amorphous In-Ga oxide (In:Ga = 2:1), O atom (bonded to 3 In and 1 Ga; 2.77 Å from the defect) at interstitial H (charge -1; as H on metal; nearest metals In at 1.7 Å, In at 2.7 Å, In at 2.9 Å, In at 3.3 Å and In at 3.4 Å) by r2SCAN meta-GGA (remark: not checked against measurements; a learned potential made the glass; usually not the lowest form at this charge; includes a lasting rearrangement of the glass; without the cell's charged background, about 0.2 eV higher per unit of positive charge; with the core hole its sign may differ) -> initial-state O 1s binding-energy shift (relative to its element's mean in the defect-free film) 0.25 eV, initial-state O 1s binding-energy shift (relative to the same atom without the defect) -0.34 eV